Simulation summary

Ta2V3Si4 (P21/c) was studied in r²SCAN, where its N(EF) including spin-orbit coupling equals 0.62 per eV per atom and its cohesive energy per atom with spin-orbit coupling (SOC) equals 5.88 eV/atom.
Within r2SCAN + SOC, MnB4 (Immm) is found to have a Mn orbital moment for magnetization along the a axis of 0.000 μB and an orbital moment of Mn for c-axis magnetisation of -0.009 μB.
Within r²SCAN, HfTiCSb (P-6m2) is found to have an unscreened free-electron (Drude) plasma energy of 4.75 eV, a minimum principal-axis bare plasma energy ħω_p,min of 3.58 eV, a lowest volume plasmon energy Ep of 19.17 eV, a plasmonic quality factor −ε1/ε2 at 633 nm of 0.17, a solar absorptivity of the opaque material of 43 % and a visible light transmission (VLT) through a 10 nm film of 30 %.
KGdPdO3 (C2/m) was studied in r2SCAN shifted to the HSE06 gap, where its computed optical absorption onset relative to Eg equals 0.63 eV, its threshold energy for direct absorption of 10 per micrometer equals 3.58 eV, its α_dir(589 nm) equals 0.00 per μm and its limiting efficiency of a 0.5-micrometre-thick solar cell based on the direct absorption spectrum equals 3.3 %.
Within r²SCAN, the Ag-Zn-Ga compound AgZn8Ga2 (C2/m) is found to have a hyperbolic spectral bandwidth Δ(ħω) of 0.00 eV and an average interband ε₂ between 800 and 2500 nm of 84.
Within r²SCAN, Mg3Pd12Cu (P4/mmm) is found to have an electric field gradient Vzz at Cu of -0.27 ×10²¹ V/m², an asymmetry parameter of the electric field gradient at Cu of 0.00, a modulus of the copper nuclear quadrupole coupling e²Qq/h of 1.44 MHz and a highest pure quadrupole resonance frequency of copper of 0.721 MHz.
Within r²SCAN, LiScGe (P-62m) is found to have a σ_abs/V for a small spherical nanoparticle in water at λ = 400–700 nm of 14 μm²/μm³ and a σ_abs/V for a small spherical nanoparticle in water at λ = 700–1350 nm of 3.3 μm²/μm³.
Within r2SCAN+rVV10, LaZrAs (P4/nmm) is found to have a shear modulus of 44.7 GPa, a Young's modulus of 113 GPa, a Poisson ratio (ν) of 0.26, a calculated density of 6.80 g/cm^3, a hydrostatic bulk modulus of 78.5 GPa and an A^U of 0.57.
Within r2SCAN+rVV10, SrLa3P4 (P2/c) is found to have a plasma energy ħω_p of 2.53 eV, an RMS Fermi velocity of 2.88 ×10⁵ m/s, a product of electrical resistivity ρ and carrier mean free path λ of 23.5 ×10⁻¹⁶ Ω m², a minimum plasma frequency of 2.38 eV, a max. plasma freq. of 2.65 eV and a ρλ product along the best axis of 22.0 ×10⁻¹⁶ Ω m².
Measurements on SnS (Pnma) find a band gap of 1.08 eV (300 K, optical absorption). Within HSE, SnS (tin sulfide) (I4/m) is found to have a computed energy band gap of 1.32 eV.
Within r2SCAN+rVV10, LiRa2AlS4 (lithium radium aluminum sulfide) (P2_1/m) is found to have a mean net atomic charge of Li from Bader analysis of 0.89 e, a mean net atomic charge of Ra from Bader analysis of 1.53 e, a mean net atomic charge of Al from Bader analysis of 2.34 e and a mean net atomic charge of S from Bader analysis of -1.57 e.
C7H8ClN3O4S2 (P2_1) was studied in r2SCAN+rVV10, where its electron band mass equals 15.00 m_e.